{"formula": "CuFeP2O7", "sg": "P1", "xc": "r2SCAN+U", "m*_DOS (electrons) [m0]": 9.8, "conduction band effective density of states Nc at 300 K [cm⁻³]": 7.8e+20, "splitting between the lowest CB and the next like-spin CB [eV]": 2.61, "hole effective mass mp* [m0]": 21, "effective hole mass for density of states calculations [m0]": 18, "valence band effective density of states Nv at 300 K [cm⁻³]": 1.9e+21}
{"formula": "Sr5Pt3", "sg": "P4/ncc", "xc": "r2SCAN meta-GGA", "electronic density of states at the Fermi level N(EF) [per eV per atom]": 0.36}
{"formula": "ordered Rb0.5K0.5PbAs", "sg": "P3m1", "xc": "HSE06 hybrid DFT", "calculated lowest direct bandgap [eV]": 0.85, "calculated energy gap including spin-orbit interaction [eV]": 0.41, "calculated Eg^dir (with SOC) [eV]": 0.49}
{"formula": "ordered Mg0.5Hg0.5S", "sg": "R3m", "xc": "r2SCAN with spin–orbit coupling", "SOC-induced valence-band spin splitting [meV]": 7, "k-linear spin-splitting coefficient of the valence band [eV Å]": 0.31, "SOC-induced conduction-band spin splitting [meV]": 0.00, "conduction-band spin-splitting constant α [eV Å]": 0.14}
{"formula": "CrB2O6", "sg": "Ibam", "xc": "r2SCAN meta-GGA", "m*_DOS (electrons) [m0]": 7.0, "conduction band effective density of states Nc at 300 K [cm⁻³]": 4.7e+20, "energy difference between the first and second conduction bands [eV]": 0.01, "hole effective mass mp* [m0]": 3.6, "effective hole mass for density of states calculations [m0]": 6.9, "valence band effective density of states Nv at 300 K [cm⁻³]": 4.6e+20}
{"formula": "LaAu3Ga4", "sg": "P4/mmm", "xc": "r2SCAN meta-GGA", "⟨V_Bader⟩(La) [Å³]": 22.6, "⟨V_Bader⟩(Au) [Å³]": 25.2, "⟨V_Bader⟩(Ga) [Å³]": 15.9}
{"formula": "SrNi3Ge2", "sg": "P6_3/mmc", "xc": "r2SCAN meta-GGA", "shear modulus G [GPa]": 38.6, "Young's modulus [GPa]": 103, "ν": 0.33, "theoretical density [g/cc]": 6.83, "modulus of hydrostatic compression [GPa]": 97.4, "universal anisotropy index A^U": 0.92}
{"formula": "KLiPbO3", "sg": "P2_1/m", "xc": "r2SCAN meta-GGA", "hole effective mass along b [m0]": 3.7, "effective mass of holes at 7° to the bc-plane normal [m0]": 7.7, "valence-band hole effective mass at an angle of 7° to c [m0]": 30}